Simulation summary

Q: What does r²SCAN give for the 11 O atoms (those within 4 Å of the defect) at an O vacancy (charge +2; the missing O was bonded to 2 Ga and 1 Zn; nearest metals Ga at 1.8 Å, Zn at 2.0 Å, Ga at 2.1 Å, Ga at 3.3 Å and Ga at 3.7 Å) in a-InGaZnO4 at a low density of 5.53 g/cm³ (remark: not checked against measurements; a learned potential made the glass; without the cell's charged background, about 0.2 eV higher per unit of positive charge)?
A: The average O 1s XPS binding-energy shift (initial-state approximation, referenced to the same atoms without the defect) is 0.31 eV.